Simulation summary

According to r²SCAN with spin–orbit coupling, PtRuZr2Sb2 (I-42d) (remark: The undoped crystal's own electrons and holes change the coefficient by 10 μV/K or more up to 10¹⁸ per cm³ at 900 K, and the second set's often at heavier doping and lower temperature too. Those values hang on the gap, and on giving electrons and holes the same relaxation time. HSE06 gives these bands a gap of 1.59 eV) has an intrinsic thermopower at 600 K with a scattering rate proportional to the density of states of 218 uV/K and an intrinsic thermopower at 900 K with a scattering rate proportional to the density of states of 18 uV/K.
At the r²SCAN with spin–orbit coupling level, Ag6SiO8Se (I41/amd) (remark: The undoped crystal's own electrons and holes change the coefficient by 10 μV/K or more up to 10²⁰ per cm³ at 300 K, up to 10²⁰ at 600 K and up to 10²¹ at 900 K, and the second set's often at heavier doping and lower temperature too. Those values, of which some even have their sign reversed, hang on the gap, and on giving electrons and holes the same relaxation time. r2SCAN can close a real gap. HSE06 gives these bands a gap of 0.81 eV) shows an intrinsic thermopower at 300 K with a scattering rate proportional to the density of states of -106 uV/K, an intrinsic thermopower at 600 K with a scattering rate proportional to the density of states of -103 uV/K and an intrinsic thermopower at 900 K with a scattering rate proportional to the density of states of -104 uV/K.
At the HSE06 with spin–orbit coupling level, In2AgSbTe2 (Cmc21) shows an intrinsic thermopower at 300 K with a scattering rate proportional to the density of states of -590 uV/K, an intrinsic thermopower at 600 K with a scattering rate proportional to the density of states of -288 uV/K and an intrinsic thermopower at 900 K with a scattering rate proportional to the density of states of -191 uV/K.
At the r²SCAN with spin–orbit coupling level, ZrGeTeSe3 (Cmc21) (remark: The undoped crystal's own electrons and holes change the coefficient by 10 μV/K or more up to 10¹⁸ per cm³ at 600 K and up to 10¹⁹ at 900 K, and the second set's often at heavier doping and lower temperature too. Those values hang on the gap, and on giving electrons and holes the same relaxation time. r2SCAN usually makes a gap too narrow. HSE06 gives these bands a gap of 0.86 eV) shows an intrinsic thermopower at 300 K with a scattering rate proportional to the density of states of 392 uV/K, an intrinsic thermopower at 600 K with a scattering rate proportional to the density of states of 256 uV/K and an intrinsic thermopower at 900 K with a scattering rate proportional to the density of states of 195 uV/K.
According to r²SCAN with spin–orbit coupling, La2H5 (I41/amd) (remark: The undoped crystal's own electrons and holes change the coefficient by 10 μV/K or more up to 10²¹ per cm³ at 300 K, up to 10²¹ at 600 K and up to 10²¹ at 900 K, and the second set's often at heavier doping and lower temperature too. Those values, of which some even have their sign reversed, hang on the overlap, and on giving electrons and holes the same relaxation time. r2SCAN can close a real gap. HSE06 gives these bands no gap) has an intrinsic thermopower at 300 K with a scattering rate proportional to the density of states of 18 uV/K, an intrinsic thermopower at 600 K with a scattering rate proportional to the density of states of 19 uV/K and an intrinsic thermopower at 900 K with a scattering rate proportional to the density of states of 14 uV/K.
According to r²SCAN with spin–orbit coupling, Ta2TiMg2N6 (C2/m) (remark: The undoped crystal's own electrons and holes change the coefficient by 10 μV/K or more up to 10¹⁸ per cm³ at 900 K, and the second set's often at heavier doping and lower temperature too. Those values hang on the gap, and on giving electrons and holes the same relaxation time. r2SCAN usually makes a gap too narrow. HSE06 gives these bands a gap of 1.65 eV) has an intrinsic thermopower at 600 K with a scattering rate proportional to the density of states of -212 uV/K and an intrinsic thermopower at 900 K with a scattering rate proportional to the density of states of -184 uV/K.
At the HSE06 with spin–orbit coupling level, CdAsP (I212121) shows an intrinsic thermopower at 600 K with a scattering rate proportional to the density of states of -856 uV/K and an intrinsic thermopower at 900 K with a scattering rate proportional to the density of states of -592 uV/K.
At the HSE06 level, TbAs (Fm-3m) shows an intrinsic thermopower at 300 K with a scattering rate proportional to the density of states of -6 uV/K, an intrinsic thermopower at 600 K with a scattering rate proportional to the density of states of -8 uV/K and an intrinsic thermopower at 900 K with a scattering rate proportional to the density of states of -9 uV/K.